First-principles data

Compound; System; Theory; Remark; Result
hydroxylated α-Al2O3(0001) termination with 15.3 μ-OH/nm²; "C atom (bonded to 3 H and N; one of 6 alike) of intact adsorbed Ga(NMe2)3, adsorption density 0.73 nm⁻²"; HSE06 ΔSCF on r2SCAN+rVV10 geometries; its lab check passed, but had no case like this; C 1s core ionization energy (relative to the vacuum level of the surface with no adsorbate, calibrated using one experimental peak) 289.79 eV
α-cristobalite SiO2(101) with 4.9 single silanols per nm²; "C atom (in a molecule with no bond to the surface; bonded to 2 H, N and C; one of 4 alike) of intact adsorbed Zr(NEtMe)4, coverage 0.61 per nm²"; PBEsol ΔSCF on r2SCAN+rVV10 geometries; "its lab check passed, but had no case like this; at best metastable, as a reacted form is lower"; C 1s core ionization energy (relative to the vacuum level of the surface with no adsorbate, calibrated using one experimental peak) 290.93 eV
pristine monoclinic HfO2(001); "C atom (bonded to 3 H and Si; one of 2 alike) of intact adsorbed SiMe2(NMe2)2, adsorption density 0.95 nm⁻²"; HSE06 ΔSCF on r2SCAN+rVV10 geometries; "its lab check passed, but had no case like this; the surface is metastable, as it has a lower form; a bond of the surface opens"; C 1s core ionization energy (relative to the vacuum level of the surface with no adsorbate, calibrated using one experimental peak) 290.02 eV
bare Cu(111); C atom (bonded to 3 H and C) of intact adsorbed HexSH, coverage 0.67 per nm²; PBEsol ΔSCF on r2SCAN+rVV10 geometries; its lab check passed, but had no case like this; C 1s core-level binding energy relative to E_F (calibrated against one experimental peak) 284.34 eV